Computed values

formula; symmetry; functional; remark; net magnetic moment [μB per atom]
Ti₂MoFe₄Sn; #123; r²SCAN; -; 0.0
RuWO₄; #13; r2SCAN+rVV10; -; 0.0
MnFe₆Si; #65; r²SCAN; -; 1.2
Zr₂TiN₄; #62; r²SCAN; -; 0.0
CuGaGeP₃; #3; r2SCAN+rVV10; -; 0.0
LaBiO₂; #147; r2SCAN+rVV10; -; 0.0
YBiCoS₅; #2; r2SCAN+rVV10; the magnetic order is undecided; 0.1
Cr₆Ga₃CN₂; #63; r²SCAN; -; 0.0
YIn₃O₆; #13; r²SCAN; -; 0.0
LaFe2SiC; Cmcm; r²SCAN; -; 0.0
Na₄MgWO₆; #43; r2SCAN+rVV10; -; 0.0
CuIrO3; P21; r²SCAN; -; 0.0
HfTa₂Sn₃; #12; r²SCAN; -; 0.0
Y₂Si₃; #62; r²SCAN; -; 0.0
LiGa(CO3)2·10H2O; P-1; r2SCAN+rVV10; -; 0.0
Be₂CON₂; #42; r2SCAN+rVV10; -; 0.0
TcOs₂Sb₆; #58; r²SCAN; the magnetic order is undecided; 0.1
CoSiTe₄; #123; r2SCAN+rVV10; -; 0.0
Sn(OH)Br; #12; r2SCAN+rVV10; -; 0.0
Y₂MoO₇; #18; r2SCAN+rVV10; -; 0.0
La₂Cr₂B₃; #51; r²SCAN; -; 0.0
Cd(OH)Cl; #156; r2SCAN+rVV10; -; 0.0
TbSn₃Bi₅; #6; r2SCAN+rVV10; 4f moments left out; 0.0
K₇P₃; #194; r2SCAN+rVV10; -; 0.0
SrNbVO₆; #5; r²SCAN; -; 0.0
Sr2Ag2O3; C2/m; r²SCAN; -; 0.0
SrAg3GaSe4; Pca21; r²SCAN; -; 0.0
La₂YCuO₅; #11; r²SCAN; -; 0.0
NiTi₆N₇; #139; r²SCAN; -; 0.0
CaMgAsI; #164; HSE; -; 0.0
CaRu2O5; Cmc21; r²SCAN; -; 0.0
NiMnTi₂N₄; #7; r²SCAN; -; 0.0